Calculated properties

With B3LYP-D4/C-PCM with 12 explicit outer waters, we obtain for aqueous-phase [CuF2(H2O)4]+ (geometry: octahedral, multiplicity: 3) (remark: a species often fell apart among outer waters) a d_avg(Cu–F) of 1.921 Å, a mean bond length ⟨Cu–O_w⟩ of 2.006 Å, a number of hydrogen bonds accepted from the solute by outer-shell water molecules of 8 and a no. of H-bonds accepted from outer H₂O of 4.